Te at the Σ5 (310)[001] symmetric tilt grain boundary in fcc Cu, substituting for Cu 2.1 Å from the boundary plane, one solute atom per 0.81 nm² by DFT-r2SCAN (remark: this method missed its lab check) => impurity segregation energy with respect to the substitutional position in bulk Cu (negative = attractive) -0.51 eV